First-principles data

When an O atom (bonded to 3 In and 1 Ga; 3.26 Å from the defect) at interstitial H (charge -1; as H on metal; nearest metals In at 1.8 Å, In at 2.0 Å, Ga at 3.0 Å, Ga at 3.0 Å and In at 3.1 Å) in amorphous InGaZnO4 is calculated with r2SCAN meta-GGA (remark: such values missed their lab check; a learned potential made the glass; usually not the lowest form at this charge; includes a lasting rearrangement of the glass), the quadrupole coupling C_Q of ¹⁷O is 2.60 MHz and the field-gradient asymmetry η is 0.79.